Compound & Space group & Case & Method & Remark & Principal ¹³⁹La hyperfine value (smallest in size) [MHz] & Principal ¹³⁹La hyperfine value (middle in size) [MHz] & Principal ¹³⁹La hyperfine value (largest in size) [MHz] \\
\hline
hexagonal La$_{2}$O$_{3}$ & P-3m1 & Hf$_\text{La}$-Sr$_\text{La}$, charge +1, spin 1/2, about C1 symmetry, nucleus: La with 7 O at 2.34 to 2.80 Å, 2.8 Å from the atom with the most spin & HSE & a lower, rearranged state exists; the isotropic part lacks core polarization & -18.6 & -19.7 & -22.7 \\